Simulation summary

Formula  Symmetry  Case  Method  Remark  Formation energy [eV/atom]
Bi$_{2}$Sb$_{2}$S$_{3}$TeSe$_{2}$  Pm, monoclinic  -  PBE+D3  -  -0.27
Ag$_{10}$P$_{2}$S$_{8}$ICl$_{3}$  Cm, monoclinic  -  DFT-PBE  -  -0.27
InAlSe2  -  sheet  PBE+rVV10L  doubtful: it includes the strain energy of another functional's geometry  -0.54
NbPt2  Immm  -  DFT-PBEsol  doubtful: it includes the strain energy of another functional's geometry  -0.73